compound	space group	system	theory	remark	result
W3Ti	Cmmm, No. 65	(0 1 0) surface, 9.0 Å slab	DFT-PBE	doubtful	average DOS within approximately ±0.2 eV of the Fermi level 0.949 states/eV per atom
Ti4HfN5	I4/m, No. 87	(0 0 1) surface, 8.7 Å slab	DFT-PBEsol	-	average DOS within approximately ±0.2 eV of the Fermi level 0.448 states/eV per atom
Bi2O2Se	I4/mmm, No. 139	(1 0 1) surface, 7.4 Å slab	DFT-PBEsol	-	mean nearest-neighbor separation 2.309 Å; slab thickness d between the centres of the outermost atoms 5.792 Å; minimum interatomic distance 2.152 Å
ZrHfO4	Pmmn, No. 59	(0 1 0) surface, 7.2 Å slab	DFT-PBEsol	-	conduction band minimum below the vacuum level 2.5 eV
LaPd2As2	I4/mmm	neutral La interstitial, 25-atom cell	r2SCAN+rVV10	-	average DOS within approximately ±0.4 eV of the Fermi level 0.340 states/eV per atom
Ga3Pt2	P-3m1, No. 164	copper dopant on a platinum site, site fraction 1/12	SevenNet-0 (machine-learned potential)	-	substitution energy E_sub 1.3 eV
Bi5SbSe9	-	sheet	HSE06+D3(BJ)	-	ionization energy 6.1 eV
Zn2AsBr	R3m, No. 160	-	WC	-	theoretical band gap 0.0 eV